{"formula": "SiOCH, modeled as methylated amorphous SiO2 with 2.8 Si-CH3 and 1.4 OH per nm²", "case": "reaction O-H* + Ru(EtCp)2 → O-Ru(EtCp)* + EtCpH (Ru(EtCp)2 = bis(ethylcyclopentadienyl)ruthenium) at a full inhibitor layer of (diethylamino)trimethylsilane (bound by SiMe3(NEt2) + H* → SiC3H9* + C4H11N; 0.7 per nm²), 10 Pa gas pressure, 1.45 nm² cell", "xc": "transition-state theory on HSE06-D3(BJ)//r2SCAN+rVV10", "remark": "not checked against measurements; one patch of a glass that a learned potential made; the slab may have a lower form; with estimated vibrations", "Arrhenius activation energy of the reaction from the adsorbed state at 250 °C [eV]": 2.68, "log10 of the surface reaction rate constant relative to the adsorbed state, k in s⁻¹, T = 250 °C": -12.6, "log10 of the back-reaction rate constant in s⁻¹ at 250 °C": 7.5, "Arrhenius activation energy for product desorption into the gas phase at 250 °C [eV]": 1.13, "log10 of the rate coefficient for desorption of the gaseous product in s⁻¹ at 250 °C": 8.3, "lg of the reactive collision probability at the surface at 250 °C": -23.3}